Computed values

BiSbTeS2 (space group Pnma, No. 62) by HSE => calculated electronic band gap 1.6 eV
scandium carbodiimide (Sc2(CN2)3) (space group R-3c, No. 167) by HSE => calculated electronic band gap 4.7 eV